Computed values

Task: estimate the r2SCAN+D3(BJ) result for the neutral Cl vacancy in β-magnesium chloride (P-3m1) (under +1% of biaxial strain in the (0001) plane, 27-atom cell).
Answer: total spin moment ms of the cell 1 μ_B and largest local magnetic moment (spin contribution) 0.040 μ_B

Task: estimate the LDA result for Nb on the W site in WMoSe4 (P-3m1) (1 in 6) (remark: doubtful).
Answer: total spin moment ms of the cell 0.000 μ_B and largest local magnetic moment (spin contribution) 0.000 μ_B

Task: estimate the GGA-PBEsol result for Ti on the Al site (site 3 of 3) in AlGaN2 (P3m1) (8.33% Ti) (remark: doubtful: the moment doesn't fit the electron count, so bands are partly filled on this k-mesh).
Answer: total spin moment ms of the cell 0.875 μ_B and largest local magnetic moment (spin contribution) 0.496 μ_B

Task: estimate the GGA-PBE result for Sb on the Se site (site 3 of 3) in a sheet of Hf2SnS3Se3 (1 in 9) (remark: doubtful).
Answer: total spin moment ms of the cell 0.429 μ_B and largest local magnetic moment (spin contribution) 0.032 μ_B

Task: estimate the GGA-PBEsol result for As on the Se site (site 1 of 3) in Zn6S2Se3Te (P3m1) (1 in 9) (remark: doubtful).
Answer: total spin moment ms of the cell 0.227 μ_B and largest local magnetic moment (spin contribution) 0.044 μ_B

Q: What does GGA-PBE give for N substituting for O (site 1 of 2) in HfZrSi2O8 (I-4m2) (12.5% N)?
A: The total spin moment ms of the cell is 1 μ_B.

Q: What does PW91 give for In substituting for Si (next to 4 Ge) in SiGe (P-6m2) (25% In) (remark: doubtful)?
A: The total spin moment ms of the cell is 0.182 μ_B and the largest local magnetic moment (spin contribution) is 0.064 μ_B.

Task: estimate the GGA-PBEsol result for Sb on the Ti site (site 1 of 2) in BST50 (R3m) (1 in 6) (remark: doubtful).
Answer: total spin moment ms of the cell 0.198 μ_B and largest local magnetic moment (spin contribution) 0.060 μ_B